Simulation summary

Calculations on defect chalcopyrite Ga2CdSe4 with DD-r2SCANH with spin-orbit coupling yield a DD-r²SCANH Eg(min. direct) − Eg(fundamental) of 0.00 eV.
With DD-r2SCANH with spin-orbit coupling, we obtain for Ta3AgO8 (Ibam, No. 72) a DD-r²SCANH Eg(min. direct) − Eg(fundamental) of 0.00 eV.
Calculations on MgZrO3 (R3c) with DD-r2SCANH with spin-orbit coupling yield a DD-r²SCANH Eg(min. direct) − Eg(fundamental) of 0.00 eV.
Calculations on H14SiC4N2F6 (P-1, No. 2) with DD-r2SCANH yield a DD-r²SCANH Eg(min. direct) − Eg(fundamental) of 0.02 eV.
Calculations on wurtz-kesterite ZnAg2SiS4 with DD-r2SCANH with spin-orbit coupling yield a DD-r²SCANH Eg(min. direct) − Eg(fundamental) of 0.11 eV.
With DD-r2SCANH, we obtain for Ca2V2O7 (P-1) a DD-r²SCANH Eg(min. direct) − Eg(fundamental) of 0.03 eV.
With DD-r2SCANH, we obtain for LiSi3P3 (Pmc21, No. 26) a DD-r²SCANH Eg(min. direct) − Eg(fundamental) of 0.02 eV.
With DD-r2SCANH with spin-orbit coupling, we obtain for La2TiO5 (Pnma) a DD-r²SCANH Eg(min. direct) − Eg(fundamental) of 0.14 eV.
Calculations on ordered Hg0.5Cd0.5S (I-42d, No. 122) with DD-r2SCANH with spin-orbit coupling yield a DD-r²SCANH Eg(min. direct) − Eg(fundamental) of 0.00 eV.
Calculations on AlCd2AgO4 (I-42m, No. 121) with DD-r2SCANH with spin-orbit coupling yield a DD-r²SCANH Eg(min. direct) − Eg(fundamental) of 0.41 eV.